crystal & case & functional & remark & core-level Cu 2p3/2 binding energy (from the Fermi level, calibrated to one measured line) [eV] & core-level Cu 2p3/2 binding-energy shift (relative to the substrate's own line) [eV] \\
\hline
pristine copper (100) substrate & surface Cu atom (bonded to 8 Cu, and to N of the adsorbate; 0.1 Å above the adsorbate-free surface's top heavy atom) beside intact adsorbed aniline, adsorption density 0.99 nm⁻² & PBEsol ΔSCF on r2SCAN+rVV10 geometries & its lab check passed, but had no case like this & 932.50 & -0.31 \\